Calculated properties

LaCu$_{2}$Sb$_{2}$Se$_{2}$O$_{4}$ (Fmmm, no. 69), Cd-for-Cu substitution, 1 out of 6 by rev-vdW-DF2 (remark: doubtful: it includes the strain energy of another functional's geometry) → substitution energy -0.39 eV
Ag2Al (P2/m), Hg substituting for Ag (next to 10 Ag and 2 Al), 1 in 16 by DFT (r2SCAN) → substitution energy 0.41 eV
BaAg$_{2}$GeSe$_{4}$ (I222, no. 23), Bi-for-Se substitution, 1 out of 16 by rev-vdW-DF2 (remark: doubtful: it includes the strain energy of another functional's geometry) → substitution energy 1.88 eV
La$_{2}$CrO$_{6}$ (C2/c, no. 15), Cl-for-O substitution (site 3 of 3), 1 out of 24 by AM05 (remark: doubtful: it includes the strain energy of another functional's geometry) → substitution energy 2.25 eV
ZrNi$_{2}$Si$_{2}$ (I4/mmm, no. 139), Sn-for-Si substitution, 1 out of 10 by vdW-DF (remark: doubtful: it includes the strain energy of another functional's geometry) → substitution energy 1.99 eV
CrSbSe$_{3}$ (Pnma, no. 62), Sn-for-Sb substitution, 1 out of 8 by rMS-RPBEl (remark: doubtful: it includes the strain energy of another functional's geometry) → substitution energy 0.04 eV
In5Ga3P4As4 (P3m1), Al substituting for In (site 3 of 5), 1 in 15 by DFT (r2SCAN) (remark: doubtful) → substitution energy -0.67 eV
HfCu$_{2}$ (I4/mmm, no. 139), Mn-for-Hf substitution, 1 out of 9 by MACE-MPA-0 (machine-learned potential) → substitution energy 0.92 eV
Cd5S3Se2 (C2), In substituting for Cd (site 1 of 3), 1 in 15 by r2SCAN+D3(BJ) → substitution energy 0.93 eV
Al$_{7}$P$_{4}$As$_{3}$ (R3, no. 146), S-for-P substitution (site 2 of 2), 1 out of 12 by r2SCAN+SOC → substitution energy 0.40 eV
NiAuTe$_{4}$ (P2/m, no. 10), As-for-Au substitution, 1 out of 4 by DFT (r2SCAN) → substitution energy 0.57 eV
B3N2P (C222), O substituting for N (site 3 of 3), 1 in 8 by r2SCAN+D4 → substitution energy -0.51 eV
NbPd$_{2}$ (Immm, no. 71), Zn-for-Pd substitution, 1 out of 18 by hybrid DFT (HSE06) (remark: doubtful: it includes the strain energy of another functional's geometry) → substitution energy 0.33 eV
Bi$_{2}$Ge$_{3}$O$_{9}$ (P6$_{3}$/m, no. 176), In-for-Ge substitution, 1 out of 6 by r2SCAN+D3(BJ) (remark: doubtful: it includes the strain energy of another functional's geometry) → substitution energy 2.57 eV
Mg$_{4}$RhCu$_{3}$ (P4/mmm, no. 123), Fe-for-Rh substitution, 1 out of 4 by PET-OMat-S (machine-learned potential) → substitution energy 2.05 eV
GaN, Mo-for-Ga substitution, 1 out of 18 by SCAN+rVV10 (remark: doubtful: it includes the strain energy of another functional's geometry) → substitution energy 3.73 eV
ZrIr$_{2}$Zn (Fm$\bar{3}$m, no. 225), Au-for-Ir substitution, 1 out of 16 by DFT-PBEsol → substitution energy 1.03 eV
CsC2N2I3 (Pmmn), P substituting for N, 1 in 8 by r2SCAN+D4 → substitution energy 1.60 eV
Ta$_{2}$O$_{5}$ (Cmmm, no. 65), Sc-for-Ta substitution, 1 out of 12 by DFT-PBEsol (remark: doubtful) → substitution energy 3.06 eV
rock-salt InP, Sn-for-P substitution, 1 out of 27 by hybrid DFT (HSE06) (remark: doubtful: it includes the strain energy of another functional's geometry) → substitution energy 0.48 eV
TiS (P63/mmc), In substituting for Ti, 1 in 18 by PET-OMat-S (machine-learned potential) → substitution energy 4.35 eV
Hg$_{4}$ZnSeTe$_{4}$ (I$\bar{4}$, no. 82), Al-for-Hg substitution, 1 out of 12 by DFT (r2SCAN) → substitution energy -0.34 eV
γ-MoC, Ag-for-Mo substitution, 1 out of 18 by BLYP (remark: doubtful: it includes the strain energy of another functional's geometry) → substitution energy 5.08 eV
W$_{2}$MoS$_{4}$Se$_{2}$ (P$\bar{6}$m2, no. 187), vanadium-for-Mo substitution, 1 out of 4 by DFT-PBEsol (remark: doubtful: it includes the strain energy of another functional's geometry) → substitution energy 0.08 eV
NaTePO$_{5}$ (P$\bar{1}$, no. 2), S-for-O substitution (site 5 of 5), 1 out of 20 by hybrid DFT (HSE06) (remark: doubtful) → substitution energy 3.51 eV
B-type Sc2O3 (C2/m), Y substituting for Sc (site 2 of 3), 1 in 18 by DFT (r2SCAN) → substitution energy 0.09 eV
Tl$_{3}$SCl (C2/m, no. 12), Ca-for-Tl substitution (next to 3 S), 1 out of 18 by hybrid DFT (HSE06) (remark: doubtful: it includes the strain energy of another functional's geometry) → substitution energy -1.76 eV
HfTe$_{3}$ (P2$_{1}$/m, no. 11), S-for-Te substitution (site 1 of 3), 1 out of 24 by rev-vdW-DF2 (remark: doubtful: it includes the strain energy of another functional's geometry) → substitution energy -0.81 eV
Cu$_{2}$HgSiS$_{2}$Te$_{2}$ (C2, no. 5), Pb-for-Cu substitution, 1 out of 8 by AM05 (remark: doubtful: it includes the strain energy of another functional's geometry) → substitution energy 0.78 eV
Al$_{2}$BP$_{2}$As (I$\bar{4}$m2, no. 119), Sb-for-P substitution, 1 out of 18 by DFT-PBEsol → substitution energy 1.18 eV
CV$_{2}$ (P$\bar{3}$m1, no. 164), Cd-for-vanadium substitution, 1 out of 18 by DFT-PBEsol → substitution energy 3.69 eV
Mg$_{2}$IrInO$_{6}$ (R3, no. 146), Fe-for-Ir substitution, 1 out of 4 by DFT (r2SCAN) (remark: not the ground state) → substitution energy -1.45 eV